When a (11-20)-oriented surface of Al5PAs3Sb [R3m, rhombohedral] (thickness t = 6.1 Å) is calculated with PBE, the ionization energy is 5.13 eV.
When a neutral vacant germanium site (site 3 of 3) in Ge3Si5 [Cm, monoclinic] (simulation box of 32 atoms) is calculated with PBEsol, the calculated ε(lowest unoccupied) − ε(highest occupied) is 0.000 eV.
When a (11-20)-oriented surface of SrZn2As2 [P-3m1, trigonal] (thickness t = 8.5 Å) is calculated with PBE, the mean nearest-neighbour (NN) spacing is 2.625 Å, the vertical distance between the film's topmost and bottommost nuclei is 6.633 Å and the shortest interatomic contact is 2.480 Å.
When a sheet of CdI2-type MgBr2 [P-3m1] (2 layers) is calculated with PBEsol+D3(BJ), the cleavage energy Ecl is 0.40 J m⁻².
We ran revPBE on a neutral Sr vacancy in Sr4SiIBr3 [P-43m] (36-atom cell, from the pure elements) (remark: doubtful: it includes the strain energy of another functional's geometry) and found that its formation enthalpy is 1.22 eV.
We ran LDA on B2 LiMg and found that its calculated energy band gap is 0.00 eV.
We ran WC on a (001)-oriented slab of PbSe (roughly 9 angstroms thick) and found that its ionization energy is 4.43 eV.
We ran PBE on a (11-20)-oriented surface of NbVC [P3m1, trigonal] (thickness t = 4.5 Å) and found that its work function Φ is 3.51 eV.
We ran revTPSS on Pb2TeS [P4/mmm, tetragonal] and found that its ΔH_mix relative to PbTe (Fm-3m) and PbS (Fm-3m) is 87.82 meV per atom.
We ran WC on a (110)-oriented surface of beta-GaN (thickness t = 6.4 Å) (remark: doubtful: it includes the strain energy of another functional's geometry) and found that its surface formation energy is 1.99 J m⁻².
We ran PBE on a (010)-oriented surface of HfPdSi [Pnma, orthorhombic] (thickness t = 9.7 Å) and found that its surface formation energy is 2.25 J m⁻².
We ran WC on the (0001) surface of AuCu3O2 [R-3m] (5.8 Å film) (remark: doubtful: it includes the strain energy of another functional's geometry) and found that its surface formation energy is 0.67 J m⁻².